Simulation summary

When rock salt germanium carbide (Fm-3m) is calculated with LDA, the volume per atom is 10.2 Å3/atom.

We ran PBE on HgSc2S4 (mercury scandium sulfide) (P-42m) and found that its volume per atom is 27.1 Å3/atom.